PBEsol predicts that Y4PSe3 in Pm-3m (fixed Y4PS3 cell) has a G_VRH of 59.96 GPa, a Hill Young's modulus E_H of 156.7 GPa, a C11 of 336.9 GPa, a C12 of 34.17 GPa and a C44 of 28.54 GPa. PBE predicts that HgCdSbCl in P3m1 (at 0.5 GPa) has a volume per atom of 34.8 Å3/atom. r2SCAN predicts that CoBiO2F2 in C2/c has a largest atomic spin magnetic moment of 3.060 μB. PBE predicts that TiMoCN in R3m has an average DOS within approximately ±0.2 eV of the Fermi level of 0.394 states/eV per atom and an average Fermi velocity of 5.218 10⁵ m/s.